Simulation summary

RPBE on rescaled r2SCAN geometries run on MoSi2 (I4/mmm), free-standing 1.17 nm thick (001) film, 9 atomic layers, both faces Si-terminated and cut 1.29 Å above the next Mo layer, with 9.7 O atoms/nm² adsorbed in an ordered layer on the top face, 300 K, current along [110] (remark: not checked against measurements; partly reconstructed from the ideal cut) finished: ballistic-limit G/W (chemical potential shift Δμ = -0.2 eV) = 4.46 G₀/nm, ballistic-limit G/W (chemical potential shift Δμ = -0.1 eV) = 3.43 G₀/nm, ballistic-limit G/W (chemical potential shift Δμ = +0.1 eV) = 4.58 G₀/nm, ballistic-limit G/W (chemical potential shift Δμ = +0.2 eV) = 5.86 G₀/nm
r2SCAN run on NiAl intermetallic (Pm-3m), freestanding 3.04-nm-thick (110)-oriented thin film, 15-atomic-layer slab, ordered N adsorption on the top side at a coverage of 8.6 × 10¹⁴ atoms/cm², conduction along [1-10] at 300 K (remark: not checked against measurements; the adsorbed layer is unstable against desorbing as molecules) finished: ballistic-limit G/W (chemical potential shift Δμ = -0.2 eV) = 23.4 G₀/nm, ballistic-limit G/W (chemical potential shift Δμ = -0.1 eV) = 24.1 G₀/nm, ballistic-limit G/W (chemical potential shift Δμ = +0.1 eV) = 24.6 G₀/nm, ballistic-limit G/W (chemical potential shift Δμ = +0.2 eV) = 24.5 G₀/nm
PBEsol on rescaled r2SCAN geometries run on Ir (Fm-3m), freestanding 1.11-nm-thick (111)-oriented thin film, 5-atomic-layer slab, ordered Cl adsorption on the top side at a coverage of 7.8 × 10¹⁴ atoms/cm², conduction along [10-1] at 300 K (remark: not checked against measurements; the adsorbed atoms are so close that they probably repel and overlap) finished: ballistic Landauer conductance per width = 21.5 G₀/nm, ballistic conductance normalised to cross-sectional area = 1.50 ×10¹⁵ S/m², ballistic G/A as a fraction of the bulk value = 0.736, conductivity ratio σ/σ_bulk assuming equal, constant relaxation times = 0.481, ballistic conductance relative to the clean film along the same crystal direction = 0.814
r2SCAN run on Al (Fm-3m), freestanding 1.15-nm-thick (111)-oriented thin film, 5-atomic-layer slab, ordered H adsorption on the top side at a coverage of 7.3 × 10¹⁴ atoms/cm², conduction along [10-1] at 300 K (remark: not checked against measurements; the adsorbed layer is unstable against desorbing as molecules) finished: ballistic Landauer conductance per width = 15.3 G₀/nm, ballistic conductance normalised to cross-sectional area = 1.03 ×10¹⁵ S/m², ballistic G/A as a fraction of the bulk value = 0.749, conductivity ratio σ/σ_bulk assuming equal, constant relaxation times = 0.506, ballistic conductance relative to the clean film along the same crystal direction = 0.745